Simulation summary

## γ-GaSe (R3m), Re substituting for Ga (site 2 of 2), 12.5% Re
LAK results
remark: doubtful: the moment doesn't fit the electron count, so bands are partly filled on this k-mesh
total magnetization of the cell: 1.658 μ_B
maximum local spin moment: 1.381 μ_B

## (1 1 0)-oriented Mn1 Ni2 Zn1 surface (#225), 8.0 Å slab
r2SCAN results
remark: doubtful
spin polarisation of the electronic states near the Fermi level: -21.71 %

## Ag2 As1 Mn2 S6 (#12)
PET-OMat-S (machine-learned potential) results
remark: not the ground state
wavenumber of the lowest-lying optical phonon at the Brillouin zone centre (negative if imaginary): 25.75 cm⁻¹

## RbAlPH (P63mc), (11-20) surface, 4.0 Å film
WC results
theoretical bandgap energy: 2.40 eV

## Ir1 Sn2 (#225)
TPSS results
N(E) within ~0.4 eV of E_F: 0.435 states/eV per atom

## Sr2SnI6 (C2/m), sheet, 2 layers
r2SCAN+D3(BJ) results
directionally averaged hole effective mass (harmonic mean): 1.170 m_e

## Cu13 Pd3 (#38), neutral Cu-on-Pd antisite (Cu_{Pd}) (next to 11 Cu and 1 Pd), 32 atoms per supercell
r2SCAN+rVV10 results
N(E) within ~0.4 eV of E_F: 0.286 states/eV per atom

## Pd3 Pt1 Se8 (#12), neutral Se-on-Pd antisite (Se_{Pd}) (site 2 of 2), 36 atoms per supercell
HSE06 results
N(E) within ~0.4 eV of E_F: 0.236 states/eV per atom